Task: estimate the r2SCAN result for W2NbZrGe2 (P4mm) (lattice parameters set to ZrNbV2Ge2 values).
Answer: density of states N(E) averaged over approximately EF ± 0.2 eV 0.461 states/eV per atom, polarization-averaged intraband plasma energy 4.671 eV, ωp (basal plane) 5.192 eV, free-carrier plasma energy in the c direction 3.397 eV, (ρλ)_avg over directions 13.00 10⁻¹⁶ Ω m² and ρλ figure of merit for basal-plane transport 10.96 10⁻¹⁶ Ω m²

Q: What does HSE06 give for Pt3Ir5 (P4/mmm)?
A: The density of states N(E) averaged over approximately EF ± 0.2 eV is 0.965 states/eV per atom.

Q: What does HSE06 give for WIr2Ni (P4/mmm)?
A: The density of states N(E) averaged over approximately EF ± 0.2 eV is 0.626 states/eV per atom, the mean Fermi speed is 3.681 10⁵ m/s, the Voigt–Reuss–Hill shear modulus is 143.4 GPa, the E_VRH is 377.8 GPa, the elastic constant C11 is 471.6 GPa and the elastic constant C12 is 289.9 GPa.

Task: estimate the r2SCAN result for Zn3NbMg2 (P4/mmm).
Answer: density of states N(E) averaged over approximately EF ± 0.2 eV 0.380 states/eV per atom, polarization-averaged intraband plasma energy 5.115 eV, ωp (basal plane) 5.457 eV, free-carrier plasma energy in the c direction 4.352 eV, (ρλ)_avg over directions 13.32 10⁻¹⁶ Ω m² and ρλ figure of merit for basal-plane transport 11.87 10⁻¹⁶ Ω m²

Q: What does GFN1-xTB (tight binding) give for Si3C (P3m1) (10 GPa)?
A: The density of states N(E) averaged over approximately EF ± 0.2 eV is 0.139 states/eV per atom.

Task: estimate the r2SCAN result for Al3W2V (P4/mmm) (remark: doubtful).
Answer: density of states N(E) averaged over approximately EF ± 0.2 eV 0.880 states/eV per atom

Task: estimate the PBEsol result for GaNi3La2 (P-6m2).
Answer: density of states N(E) averaged over approximately EF ± 0.2 eV 0.891 states/eV per atom, polarization-averaged intraband plasma energy 3.262 eV, ωp (basal plane) 3.522 eV, free-carrier plasma energy in the c direction 2.664 eV, (ρλ)_avg over directions 16.19 10⁻¹⁶ Ω m² and ρλ figure of merit for basal-plane transport 13.21 10⁻¹⁶ Ω m²

Task: estimate the HSE06 result for Sc2Te (I4/mmm) (-1.5% biaxial strain in the (001) plane).
Answer: density of states N(E) averaged over approximately EF ± 0.2 eV 0.691 states/eV per atom, E_strained − E_unstrained 4.592 meV per atom and average in-plane stress (tensile positive) -2.354 GPa

Q: What does rMS-RPBEl give for Co5IrNb2 (Amm2)?
A: The density of states N(E) averaged over approximately EF ± 0.2 eV is 0.779 states/eV per atom.

Task: estimate the r2SCAN result for MoGeO2 (R-3m) (-2% [11-20] uniaxial strain) (remark: doubtful).
Answer: density of states N(E) averaged over approximately EF ± 0.2 eV 0.327 states/eV per atom

Task: estimate the r2SCAN result for Al4PtRh3 (Pmmm) (6 GPa).
Answer: density of states N(E) averaged over approximately EF ± 0.2 eV 0.252 states/eV per atom

Q: What does PBEsol give for AuSb (P63/mmc)?
A: The density of states N(E) averaged over approximately EF ± 0.2 eV is 0.383 states/eV per atom, the mean Fermi speed is 8.662 10⁵ m/s, the polarization-averaged intraband plasma energy is 8.022 eV, the ωp (basal plane) is 7.852 eV, the free-carrier plasma energy in the c direction is 8.351 eV and the (ρλ)_avg over directions is 9.270 10⁻¹⁶ Ω m².

Q: What does vdW-DF-cx give for ordered SrNiSi2.5Ge0.5 (Amm2) (2 GPa)?
A: The density of states N(E) averaged over approximately EF ± 0.2 eV is 0.309 states/eV per atom.

Q: What does PBEsol give for Bi2N (I41/amd)?
A: The density of states N(E) averaged over approximately EF ± 0.2 eV is 0.360 states/eV per atom.

Q: What does PBEsol give for Ta2Si (I4/mcm) (+2.4% uniaxial strain along [100], other dimensions held)?
A: The density of states N(E) averaged over approximately EF ± 0.2 eV is 0.564 states/eV per atom, the E_strained − E_unstrained is 9.424 meV per atom and the uniaxial stress σ (positive in tension) is 7.893 GPa.

Q: What does LDA give for ordered Zr0.5Ti0.5N (P-6m2)?
A: The density of states N(E) averaged over approximately EF ± 0.2 eV is 0.267 states/eV per atom and the mean Fermi speed is 4.385 10⁵ m/s.

In experiments on unstrained AlMn (τ, P4/mmm), the ordered moment is 1.94 μB (for Mn).
Q: What does r2SCAN give for tau-AlMn (-1% [100] uniaxial strain)?
A: The density of states N(E) averaged over approximately EF ± 0.2 eV is 0.503 states/eV per atom, the mean Fermi speed is 5.525 10⁵ m/s, the spin polarization near EF is -43.56 %, the highest spin magnetic moment among all atomic sites is 2.900 Bohr magnetons, the E_strained − E_unstrained is 0.904 meV per atom and the uniaxial stress σ (positive in tension) is -2.397 GPa.

Task: estimate the PBEsol+D3(BJ) result for Au3Cu2Ca (P6/mmm) (lattice parameters set to CaCu2Zn3 values).
Answer: density of states N(E) averaged over approximately EF ± 0.2 eV 0.307 states/eV per atom

Task: estimate the PBEsol result for In2Pd (I4/mcm) (biaxial ε∥ = -1.6%, (100) plane).
Answer: density of states N(E) averaged over approximately EF ± 0.2 eV 0.380 states/eV per atom, E_strained − E_unstrained 4.145 meV per atom and average in-plane stress (tensile positive) -1.879 GPa

Q: What does r2SCAN give for Al2Ga3N4As (Cm)?
A: The density of states N(E) averaged over approximately EF ± 0.2 eV is 0.026 states/eV per atom.

Q: What does HSE06 give for inverse perovskite InSc3N (uniaxially strained by -3.6% along [110], zero transverse strain)?
A: The density of states N(E) averaged over approximately EF ± 0.2 eV is 0.383 states/eV per atom, the E_strained − E_unstrained is 18.45 meV per atom and the uniaxial stress σ (positive in tension) is -9.754 GPa.

Q: What does r2SCAN+SOC give for ZnRuNbHf (I4/mmm) (shear strain of +3.38% between the [001] and [110] directions)?
A: The density of states N(E) averaged over approximately EF ± 0.2 eV is 0.698 states/eV per atom, the E_strained − E_unstrained is 3.695 meV per atom and the shear stress is 2.205 GPa.

Task: estimate the r2SCAN result for YZrNi4Ga2 (P-6m2).
Answer: density of states N(E) averaged over approximately EF ± 0.2 eV 0.646 states/eV per atom

Task: estimate the LDA result for Sc2Te3 (C2/c).
Answer: density of states N(E) averaged over approximately EF ± 0.2 eV 0.103 states/eV per atom

Task: estimate the vdW-DF result for SnAuLa (P63mc) (biaxial ε∥ = +1%, (0001) plane) (remark: doubtful: the average over energy may be far from the value at the Fermi level itself, and can even change the other way).
Answer: density of states N(E) averaged over approximately EF ± 0.2 eV 0.261 states/eV per atom

Task: estimate the HSE12s result for ReV3Ta2 (R-3m).
Answer: density of states N(E) averaged over approximately EF ± 0.2 eV 0.336 states/eV per atom

Task: estimate the MS-B86bl result for ordered HgS0.2Te0.8 (R3m).
Answer: density of states N(E) averaged over approximately EF ± 0.2 eV 0.058 states/eV per atom

Q: What does HSE06 give for B20 NiSi?
A: The density of states N(E) averaged over approximately EF ± 0.2 eV is 0.227 states/eV per atom.

Q: What does HSE06 give for Rh5Mg (R32) (biaxial ε∥ = +1.2%, (0001) plane)?
A: The density of states N(E) averaged over approximately EF ± 0.2 eV is 0.927 states/eV per atom, the E_strained − E_unstrained is 4.329 meV per atom and the average in-plane stress (tensile positive) is 4.446 GPa.

Q: What does r2SCAN+SOC give for ordered Ba0.5Sr0.5CdZn (P-3m1) (remark: doubtful)?
A: The density of states N(E) averaged over approximately EF ± 0.2 eV is 0.805 states/eV per atom.

Task: estimate the r2SCAN+rVV10 result for Co3NiSi4 (R3).
Answer: density of states N(E) averaged over approximately EF ± 0.2 eV 0.381 states/eV per atom

Q: What does PBEsol give for PtNi3Sc2 (R-3m)?
A: The density of states N(E) averaged over approximately EF ± 0.2 eV is 0.753 states/eV per atom, the Voigt–Reuss–Hill shear modulus is 77.60 GPa, the E_VRH is 202.3 GPa, the elastic constant C11 is 277.4 GPa, the elastic constant C12 is 118.6 GPa and the elastic constant C13 is 114.5 GPa.